Density: calculated and measured

### CsCdF3 (Pm-3m)
| source | value | notes |
|---|---|---|
| expt. | 5.639 g/cm³ | perovskite (cubic), 298 K, X-ray |
| HSEsol | 5.74 g/cm³ | calculated |
| DFT (LDA) | 5.989 g/cm³ | calculated |

### δ-YH2 (Fm-3m)
| source | value | notes |
|---|---|---|
| expt. | 4.3 g/cm³ | - |
| DFT-PBE | 4.28 g/cm³ | calculated |
| DFT-r2SCAN | 4.29 g/cm³ | calculated |
| DFT-PBEsol | 4.414 g/cm³ | calculated |

### Na4Si23 (Pm-3n)
| source | value | notes |
|---|---|---|
| expt. | 2.27 g/cm³ | type I clathrate, powder, directly measured density |
| expt. | 2.316 g/cm³ | type I clathrate, powder, X-ray density from lattice constant, X-ray diffraction |
| DFT-r2SCAN | 2.31 g/cm³ | calculated |

### gamma-Y2Si2O7
| source | value | notes |
|---|---|---|
| expt. | 4.04 g/cm³ | γ, theoretical density |
| DFT-PBEsol | 4.073 g/cm³ | calculated |
| DFT-PBE | 3.958 g/cm³ | calculated |
| DFT-r2SCAN | 4.05 g/cm³ | calculated |